According to WC, Fe₃InSn₂ [P6/mmm, hexagonal] (remark: not the ground state; doubtful) has a MCA energy (positive for easy-axis anisotropy) of 0.081 meV per atom and a magneto-crystalline anisotropy energy (MAE) per volume (positive values favour an easy axis) of 0.754 MJ/m³.

At the DFT (PBEsol) level, NiCu2Sn4 [R-3m] shows a volume of 19.1 Å^3/atom.

At the r2SCAN meta-GGA level, Ga₂In₄P₅As [P3m1, trigonal] shows a volume of 24.3 Å^3/atom.

At the vdW-DF3-opt2 level, NaHgPbSb [F-43m, cubic] shows a frequency of the lowest Γ-point optical mode (negative values denote imaginary frequencies) of 55.49 cm⁻¹.